YTiGe (space group P4/nmm, no. 129) | a learned potential, quasi-harmonic to first order, on a structure that the potential relaxed and DFT didn't | orientationally averaged coefficient of linear thermal expansion α at 300 K from a machine-learned interatomic potential 8.4 ppm/°C | mean linear thermal expansion coefficient from 300 to 1000 K predicted by a machine-learning potential 8.8 ppm/°C | Grüneisen γ (300 K, ML potential) 1.28 | α_V K_T (300 K, ML potential) 2.40 MPa/K | linear thermal expansion coefficient along the a axis at 300 K from a machine-learning potential 9.0 ppm/°C | b-axis CTE at 300 K (ML potential) 9.0 ppm/°C
CaCo6Ni6B6 (space group R-3m, no. 166) | a learned potential, quasi-harmonic to first order, on a structure that the potential relaxed and DFT didn't | orientationally averaged coefficient of linear thermal expansion α at 300 K from a machine-learned interatomic potential 8.0 ppm/°C | mean linear thermal expansion coefficient from 300 to 1000 K predicted by a machine-learning potential 9.3 ppm/°C | Grüneisen γ (300 K, ML potential) 1.38 | α_V K_T (300 K, ML potential) 4.66 MPa/K | linear thermal expansion coefficient along the a axis at 300 K from a machine-learning potential 9.0 ppm/°C | b-axis CTE at 300 K (ML potential) 9.0 ppm/°C